Calculated properties

Task: estimate the SevenNet-0 (machine-learned potential) result for triclinic Sn$_{2}$SiGeO$_{8}$ [No. 1].
Answer: G$_{Hill}$ 14.17 GPa, Young's modulus (Voigt–Reuss–Hill average) 35.09 GPa, Γ-point frequency of the computational cell's topmost phonon branch 1007 cm^-1, enthalpy of mixing ΔH$_{mix}$ from the C2 end members SnSiO$_{4}$ and SnGeO$_{4}$ 5.178 meV/atom, Voigt-Reuss-Hill Poisson ratio ν$_{VRH}$ 0.238 and aggregate compressional wave velocity V$_{P}$ 3.469 km/s

Task: estimate the PBEsol result for monoclinic Na$_{2}$CdSnSe$_{4}$ [No. 12].
Answer: G$_{Hill}$ 22.43 GPa and Young's modulus (Voigt–Reuss–Hill average) 56.67 GPa